Calculated properties

Calculations on α-In₂Se₃-type In₂SeTe₂ QL, atomic order Se-In-Te-In-Te (bottom first) (homogeneous switching, fixed lattice constants, start: fourfold cation beneath, sixfold above, s = all-atom path length, polar state with fourfold cation beneath) with r2SCAN+rVV10 (remark: not checked against measurements; rough, as the gap is nearly or fully closed) yield an electrostatic potential difference at s = 2.87 Å (top vacuum minus bottom vacuum) of 0.43 V, an electrostatic potential difference at s = 3.31 Å (top vacuum minus bottom vacuum) of 0.83 V, an electrostatic potential difference at s = 3.75 Å (top vacuum minus bottom vacuum) of 1.06 V, an electrostatic potential difference at s = 4.04 Å (top vacuum minus bottom vacuum) of 1.17 V, an electrostatic potential difference at s = 4.45 Å (top vacuum minus bottom vacuum) of 1.28 V and an electrostatic potential difference at s = 4.86 Å (top vacuum minus bottom vacuum) of 1.34 V.